Simulation summary

* tetragonal SrWO₄(001) with a L12 CuAu₃(100) overlayer: r2SCAN+rVV10 with HSE06 band edges (remark: this method failed a lab check: a barrier's change between two metals on one substrate) electron barrier 1.58 eV, hole barrier 4.37 eV
* amorphous La0.7Zr0.3O1.65 on Si3Ge: r2SCAN with hybrid band edges (remark: a learned potential made the glass; this method failed its lab check) electron barrier 2.028 eV, hole barrier 2.525 eV
* V₃Ir/AlN(101̄0) contact: r2SCAN with HSE06 band edges (remark: this method failed its lab check) electron barrier 2.63 eV, hole barrier 2.98 eV
* HfPt₃/AlN(0001̄) contact: r2SCAN interface energy 2.00 J/m²
* Li₂O(111) (antifluorite type) covered by Al(111): r2SCAN+rVV10 with HSE06 band edges electron barrier 4.90 eV
* CaPb₃/3C-SiC(001) contact: r2SCAN with HSE06 band edges (remark: this method failed its lab check) electron barrier 0.28 eV, hole barrier 1.94 eV
* trigonal La₂O₃(0001) with a cubic CaO(100) overlayer: r2SCAN+rVV10 with HSE06 band edges valence offset (film less substrate) 0.59 eV, conduction offset (film less substrate) 0.62 eV
* film of cubic SrTl(111) on rhombohedral Ga₂O₃(0001): r2SCAN+rVV10 shortest distance across 2.47 Å, interface dipole -1.50 eV